(010)-oriented Ca2GaSi surface (Amm2), 4.4 Å thick film | r²SCAN | average nearest-neighbor distance 2.669 Å | height difference between the highest and lowest nuclei in the film 3.336 Å | min. internuclear distance 2.417 Å
(11-20)-oriented hexagonal GaP surface, 5.7 Å thick film | PET-OMAD-S+D3(BJ) (machine-learned potential) | surface energy 1.13 J m-2; vs measured: GaP (F-43m): surface energy 2 J/m² (single crystal, (111) face, indentation bend fracture)
imiterite (Ag2HgS2) (P21/c), (100) surface, 11.6 Å film | HSEsol | EA 4.59 eV
SnTiNb2S8 (C2), two-dimensional crystal, N = 2 layers | r2SCAN+SOC | work function φ 5.62 eV
TeSe2 (C2), Sb substitutional on Te, substitution level 1/8 | DFT-LDA | calculated energy gap between occupied and unoccupied states 0.000 eV
(100)-oriented AgSnBi surface (I4mm), 8.4 Å thick film | r²SCAN | work function φ 4.17 eV
ZrTaMo14 (Cmmm), neutral vacant Mo site (site 4 of 6), 32-site supercell | r²SCAN | average DOS within approximately ±0.4 eV of the Fermi level 0.587 states/eV per atom
Sn2Te3 (C2/m) | rev-vdW-DF2 | average DOS within approximately ±0.4 eV of the Fermi level 0.550 states/eV per atom
(11-20)-oriented SrMgZn2Ge2 surface (P-3m1), 10.7 Å thick film | GGA-PBEsol | work function φ 3.74 eV
Hf3Si (Pm-3n), Ta substituting for Hf, 1 in 24 | rev-vdW-DF2 (remark: doubtful: it includes the strain energy of another functional's geometry) | substitution energy E_sub 0.15 eV
(110)-oriented LaPtGeSi surface (P2_1/m), 9.0 Å thick film | r²SCAN | average DOS within approximately ±0.2 eV of the Fermi level 0.497 states/eV per atom
(100)-oriented Zn2ZrF8 surface (C2/m), 9.4 Å thick film | vdW-DF3-opt2 | IP 8.56 eV
(010)-oriented BaIrO5 surface (P-1), 11.6 Å thick film | vdW-DF-cx | work function φ 4.70 eV
(11-20)-oriented Zr4GeC2S surface (P-6m2), 5.0 Å thick film | PET-OMAD-S (machine-learned potential) | surface energy 2.26 J m-2
(001)-oriented pyrite-type PbO2 surface (Pa-3), 10.8 Å thick film | PBEsol+D3(BJ) (remark: doubtful: it includes the strain energy of another functional's geometry) | surface energy 1.42 J m-2
Y3RhAl3Sn2 (P-62m) | r²SCAN | average DOS within approximately ±0.2 eV of the Fermi level 0.271 states/eV per atom
(100)-oriented SrRhGa surface (P4/nmm), 17.4 Å thick film | GGA-PBEsol | surface energy 1.05 J m-2
(001)-oriented SnGe2 surface (Imma), 12.0 Å layer with hydrogen surface passivation | HSEsol (remark: doubtful: this k-mesh is coarse for a metal) | EA 3.86 eV
MnB2 (P6/mmm), Al substitutional on B, substitution level 1/16 | HISS | average DOS within approximately ±0.4 eV of the Fermi level 0.067 states/eV per atom | total spin magnetic moment of the cell 0.007 μ_B | largest atomic spin magnetic moment 3.496 μ_B
Na2BeGeSe4 (I-4), Si substitutional on Ge, substitution level 1/4 | GGA-PBEsol | substitution energy E_sub -0.57 eV
InGa3Te3Se (P3m1), Hg substituting for Ga (site 1 of 3), 1 in 12 | OFR2 (remark: doubtful: it includes the strain energy of another functional's geometry) | substitution energy E_sub 1.09 eV
La2Ir3NiP4 (P-4m2) | vdW-DF2 | average DOS within approximately ±0.4 eV of the Fermi level 0.558 states/eV per atom
LiMgCl2Br (P2_1/m) | HSE | cell length a 6.556 Å | lattice parameter b 3.813 Å | cell parameter along the c axis 9.502 Å | ρ 2.632 g/cm3 | average nearest-neighbor distance 2.483 Å | conventional-cell β 104.8 °
CoPtNi3 (I4mm), neutral antisite Ni on the Pt sublattice, 25 atoms per supercell, pure elements as reference | r²SCAN | E_f -0.05 eV
K2MnCl6 (Fm-3m), Se substituting for Cl, 1 in 24 | r²SCAN (remark: doubtful: the moment doesn't fit the electron count, so bands are partly filled on this k-mesh) | total spin magnetic moment of the cell 13.25 μ_B | largest atomic spin magnetic moment 3.111 μ_B
LaLuW2O8 (C2) | HSE | calculated electronic band gap 0.89 eV
Sr5Ag2In (Fmmm), neutral Sr vacancy (4-fold site), 32-atom cell | HSE | average DOS within approximately ±0.4 eV of the Fermi level 0.603 states/eV per atom
ordered AlP0.25As0.75 (P3m1), Se substitutional on As (site 2 of 3), substitution level 1/12 | GGA-PBEsol | substitution energy E_sub 0.45 eV
chalcopyrite CuGaSe2 (I-42d), Ru substituting for Cu, 1 in 10 | N12 | total spin magnetic moment of the cell 2.926 μ_B | largest atomic spin magnetic moment 1.773 μ_B
Ti3InN (R-3m), Se substituting for N, 1 in 7 | GGA-PBEsol (remark: doubtful) | substitution energy E_sub 3.59 eV
ZrCl (P-3m1), sheet, 1 layer | HSE03 | calculated electronic band gap 0.00 eV
(010)-oriented Mg4La2PtPd surface (Amm2), 4.3 Å thick film | HSE (remark: doubtful) | average DOS within approximately ±0.2 eV of the Fermi level 0.468 states/eV per atom